C₁₃H₁₃N₃O₂ [P2₁] | r2SCAN+rVV10 | electron density-of-states effective mass: 2.8 m_0 | effective density of states at the conduction band edge at 300 K: 1.2e+20 per cm³ | energy offset of the second conduction band from the first: 0.09 eV | effective hole mass: 24 m_0 | effective hole mass for density of states calculations: 14 m_0 | effective density of states in the valence band at 300 K: 1.3e+21 per cm³
Zr-Ir-Cu-Sn compound ZrIrCuSn [F4̄3m] | r²SCAN | electron density-of-states effective mass: 3.4 m_0 | effective density of states at the conduction band edge at 300 K: 1.6e+20 per cm³ | energy offset of the second conduction band from the first: 0.95 eV | effective hole mass: 0.55 m_0 | effective hole mass for density of states calculations: 4.5 m_0 | effective density of states in the valence band at 300 K: 2.4e+20 per cm³
Ra₂GaGeN [P2₁/m] | r2SCAN+rVV10 | electron density-of-states effective mass: 0.99 m_0 | effective density of states at the conduction band edge at 300 K: 2.5e+19 per cm³ | energy offset of the second conduction band from the first: 0.00 eV | effective hole mass: 0.26 m_0 | effective hole mass for density of states calculations: 1.2 m_0 | effective density of states in the valence band at 300 K: 3.2e+19 per cm³
lithium zirconium iodide (Li₂ZrI₆) [R3̄] | r2SCAN+rVV10 | electron density-of-states effective mass: 5.3 m_0 | effective density of states at the conduction band edge at 300 K: 3e+20 per cm³ | energy offset of the second conduction band from the first: 0.08 eV | effective hole mass: 1.1 m_0 | effective hole mass for density of states calculations: 1.7 m_0 | effective density of states in the valence band at 300 K: 5.4e+19 per cm³
C₁₁H₁₈Cl₃N₃O₃ [Pc] | r2SCAN+rVV10 | electron density-of-states effective mass: 9.6 m_0 | effective density of states at the conduction band edge at 300 K: 7.5e+20 per cm³ | energy offset of the second conduction band from the first: 0.00 eV | effective hole mass: 12 m_0 | effective hole mass for density of states calculations: 12 m_0 | effective density of states in the valence band at 300 K: 1e+21 per cm³
KLiAg2Cl4 [I222] | r2SCAN+rVV10 | electron density-of-states effective mass: 0.48 m_0 | effective density of states at the conduction band edge at 300 K: 8.2e+18 per cm³ | energy offset of the second conduction band from the first: 2.65 eV | effective hole mass: 0.93 m_0 | effective hole mass for density of states calculations: 0.98 m_0 | effective density of states in the valence band at 300 K: 2.4e+19 per cm³
GaTiSbO6 [P42nm] | r²SCAN | electron density-of-states effective mass: 1.3 m_0 | effective density of states at the conduction band edge at 300 K: 3.5e+19 per cm³ | energy offset of the second conduction band from the first: 0.93 eV | effective hole mass: 1.6 m_0 | effective hole mass for density of states calculations: 1.6 m_0 | effective density of states in the valence band at 300 K: 4.9e+19 per cm³
sodium phosphide (Na₃P₄) [R3̄c] | r²SCAN | electron density-of-states effective mass: 2.1 m_0 | effective density of states at the conduction band edge at 300 K: 7.7e+19 per cm³ | energy offset of the second conduction band from the first: 0.04 eV | effective hole mass: 2.0 m_0 | effective hole mass for density of states calculations: 5.1 m_0 | effective density of states in the valence band at 300 K: 2.9e+20 per cm³
strontium copper sulfide (Sr₂Cu₂S₃) [C2/m] | r²SCAN | electron density-of-states effective mass: 0.81 m_0 | effective density of states at the conduction band edge at 300 K: 1.8e+19 per cm³ | energy offset of the second conduction band from the first: 1.51 eV | effective hole mass: 1.1 m_0 | effective hole mass for density of states calculations: 1.7 m_0 | effective density of states in the valence band at 300 K: 5.5e+19 per cm³
sodium indium tin fluoride (NaInSnF₆) [P4₂nm] | r²SCAN | electron density-of-states effective mass: 4.0 m_0 | effective density of states at the conduction band edge at 300 K: 2e+20 per cm³ | energy offset of the second conduction band from the first: 0.00 eV | effective hole mass: 3.0 m_0 | effective hole mass for density of states calculations: 13 m_0 | effective density of states in the valence band at 300 K: 1.2e+21 per cm³
iron indium tin oxide (Fe₂InSnO₆) [P1] | r2SCAN+U | electron density-of-states effective mass: 0.22 m_0 | effective density of states at the conduction band edge at 300 K: 2.6e+18 per cm³ | energy difference from the first conduction band to the next with the same spin: 0.26 eV | energy offset to the CBM of the other spin channel: 0.06 eV | effective hole mass: 25 m_0 | effective hole mass for density of states calculations: 14 m_0
Rb2CuFe(CN)6 [I4/mmm] | r²SCAN | electron density-of-states effective mass: 4.5 m_0 | effective density of states at the conduction band edge at 300 K: 2.4e+20 per cm³ | energy difference from the first conduction band to the next with the same spin: 3.07 eV | energy offset to the CBM of the other spin channel: 3.06 eV | effective hole mass: 3.2 m_0 | effective hole mass for density of states calculations: 9.3 m_0
barium tin sulfide (BaSnS₂) [P2₁/c] | r2SCAN+rVV10 | electron density-of-states effective mass: 1.1 m_0 | effective density of states at the conduction band edge at 300 K: 2.7e+19 per cm³ | energy offset of the second conduction band from the first: 0.21 eV | effective hole mass: 0.59 m_0 | effective hole mass for density of states calculations: 0.87 m_0 | effective density of states in the valence band at 300 K: 2e+19 per cm³
Sr2LaBiO6 [C2/m] | r²SCAN | electron density-of-states effective mass: 0.53 m_0 | effective density of states at the conduction band edge at 300 K: 9.8e+18 per cm³ | energy offset of the second conduction band from the first: 3.47 eV | effective hole mass: 1.9 m_0 | effective hole mass for density of states calculations: 2.1 m_0 | effective density of states in the valence band at 300 K: 7.7e+19 per cm³
CoPTe [Pca2₁] | r²SCAN | electron density-of-states effective mass: 1.8 m_0 | effective density of states at the conduction band edge at 300 K: 6.2e+19 per cm³ | energy offset of the second conduction band from the first: 0.06 eV | effective hole mass: 0.41 m_0 | effective hole mass for density of states calculations: 1.1 m_0 | effective density of states in the valence band at 300 K: 2.7e+19 per cm³
palladium chromium oxide (PdCr₂O₆) [Pnnm] | r2SCAN+U | electron density-of-states effective mass: 18 m_0 | effective density of states at the conduction band edge at 300 K: 1.9e+21 per cm³ | energy difference from the first conduction band to the next with the same spin: 0.00 eV | effective hole mass: 4.7 m_0 | effective hole mass for density of states calculations: 4.2 m_0 | effective density of states in the valence band at 300 K: 2.1e+20 per cm³
C₂H₇NS [Cc] | r2SCAN+rVV10 | electron density-of-states effective mass: 2.1 m_0 | effective density of states at the conduction band edge at 300 K: 7.9e+19 per cm³ | energy offset of the second conduction band from the first: 0.65 eV | effective hole mass: 1.6 m_0 | effective hole mass for density of states calculations: 2.0 m_0 | effective density of states in the valence band at 300 K: 7.2e+19 per cm³
Y9Al5S21 [R3] | r²SCAN | electron density-of-states effective mass: 2.5 m_0 | effective density of states at the conduction band edge at 300 K: 1e+20 per cm³ | energy offset of the second conduction band from the first: 0.02 eV | effective hole mass: 1.3 m_0 | effective hole mass for density of states calculations: 1.8 m_0 | effective density of states in the valence band at 300 K: 6.1e+19 per cm³
Rb₂NbSCl₅ [I4mm] | r2SCAN+rVV10 | electron density-of-states effective mass: 3.9 m_0 | effective density of states at the conduction band edge at 300 K: 1.9e+20 per cm³ | energy offset of the second conduction band from the first: 0.55 eV | effective hole mass: 2.0 m_0 | effective hole mass for density of states calculations: 5.1 m_0 | effective density of states in the valence band at 300 K: 2.9e+20 per cm³
C₁₀H₉ClO₂ [P1̄] | r2SCAN+rVV10 | electron density-of-states effective mass: 7.2 m_0 | effective density of states at the conduction band edge at 300 K: 4.8e+20 per cm³ | energy offset of the second conduction band from the first: 0.09 eV | effective hole mass: 4.0 m_0 | effective hole mass for density of states calculations: 7.2 m_0 | effective density of states in the valence band at 300 K: 4.9e+20 per cm³
C15H13Cl2N3O5 [Cc] | r2SCAN+rVV10 | electron density-of-states effective mass: 25 m_0 | effective density of states at the conduction band edge at 300 K: 3.1e+21 per cm³ | energy offset of the second conduction band from the first: 0.00 eV | effective hole mass: 19 m_0 | effective hole mass for density of states calculations: 9.9 m_0 | effective density of states in the valence band at 300 K: 7.8e+20 per cm³
CaCrSi₂O₆ [C2/c] | r2SCAN+U | electron density-of-states effective mass: 4.8 m_0 | effective density of states at the conduction band edge at 300 K: 2.6e+20 per cm³ | energy difference from the first conduction band to the next with the same spin: 0.12 eV | effective hole mass for density of states calculations: 28 m_0 | effective density of states in the valence band at 300 K: 3.8e+21 per cm³ | energy separation to the next valence band of the same spin: 0.00 eV
Na₃Nd(BO₃)₂ [P2₁/c] | r²SCAN | electron density-of-states effective mass: 0.55 m_0 | effective density of states at the conduction band edge at 300 K: 1e+19 per cm³ | energy offset of the second conduction band from the first: 1.09 eV | effective hole mass: 6.3 m_0 | effective hole mass for density of states calculations: 7.3 m_0 | effective density of states in the valence band at 300 K: 5e+20 per cm³
strontium bromate [Cc] | r²SCAN | electron density-of-states effective mass: 8.4 m_0 | effective density of states at the conduction band edge at 300 K: 6.1e+20 per cm³ | energy offset of the second conduction band from the first: 0.01 eV | effective hole mass: 8.1 m_0 | effective hole mass for density of states calculations: 8.9 m_0 | effective density of states in the valence band at 300 K: 6.7e+20 per cm³